First-principles data

Sn3Te2S2 (P-1) by rev-vdW-DF2 => near-Fermi-level density of states (DOS, window half-width ≈ 0.4 eV) 0.380 states/eV per atom
MnFeGe (Pnma), Si at the Ge position, with 12.5% silicon by r2SCAN => near-Fermi-level density of states (DOS, window half-width ≈ 0.4 eV) 0.356 states/eV per atom, spin polarisation of the electronic states near the Fermi level -29.61 %, net spin magnetization integrated over the cell 41.34 μB, largest single-site spin moment (m$_{max}$) 3.275 μB
LaPd$_{7}$ (Fm$\bar{3}$m), neutral La self-interstitial, calculated in a cell of 32 atoms by PBEsol => near-Fermi-level density of states (DOS, window half-width ≈ 0.4 eV) 0.649 states/eV per atom
Sr$_{2}$Cu$_{2}$CoO$_{2}$Se$_{2}$ (I4/mmm) by EV93 => near-Fermi-level density of states (DOS, window half-width ≈ 0.4 eV) 0.433 states/eV per atom, spin polarisation of the electronic states near the Fermi level -63.27 %, largest single-site spin moment (m$_{max}$) 1.977 μB
Ba$_{2}$RhPdGa (P4/nmm), neutral Pd-on-Ga antisite defect, calculated in a cell of 30 atoms by r2SCAN => near-Fermi-level density of states (DOS, window half-width ≈ 0.4 eV) 0.477 states/eV per atom
Cr3Si-type Ti$_{3}$Pt by SG4 => near-Fermi-level density of states (DOS, window half-width ≈ 0.4 eV) 1.212 states/eV per atom
Pd$_{3}$Au$_{4}$Bi (I4/mmm), neutral Au monovacancy, calculated in a cell of 32 atoms by r2SCAN => near-Fermi-level density of states (DOS, window half-width ≈ 0.4 eV) 0.461 states/eV per atom
Ni$_{2}$AuSe$_{3}$ (P$\bar{3}$m1) by LDA => near-Fermi-level density of states (DOS, window half-width ≈ 0.4 eV) 0.425 states/eV per atom